{"formula": "TiW6Al", "sg": "P4/mmm", "xc": "HSE06 hybrid DFT", "density of electronic states g(E) within roughly 0.2 eV on either side of the Fermi level [states/eV per atom]": 0.537}
{"formula": "CrNiW", "sg": "#74", "case": "+2% biaxial strain in the (010) plane, other dimensions held", "xc": "optPBE-vdW", "density of electronic states g(E) within roughly 0.2 eV on either side of the Fermi level [states/eV per atom]": 1.243, "strain-induced change in total energy [meV/atom]": 17.75, "half-trace of the in-plane stress tensor (compression negative) [GPa]": 10.68}
{"formula": "BiNb2O6", "sg": "#12", "xc": "optB88-vdW", "density of electronic states g(E) within roughly 0.2 eV on either side of the Fermi level [states/eV per atom]": 0.447}
{"formula": "Al3CuSc2", "sg": "#156", "case": "on the lattice of Sc2CuGa3", "xc": "r²SCAN+D3(BJ)-ATM", "density of electronic states g(E) within roughly 0.2 eV on either side of the Fermi level [states/eV per atom]": 0.366}